Simulation summary

| formula | symmetry | functional | remark | ΔE relative to the P-3m1 configuration [meV/atom] |
|---|---|---|---|---|
| La1 Si2 Sr1 Zn2 | C2/c | N12 | doubtful: it includes the strain energy of another functional's geometry | 23.83 |
| Al1 Hf2 Mg1 Ni4 | P-31m | GAM | doubtful: it includes the strain energy of another functional's geometry | 2.470 |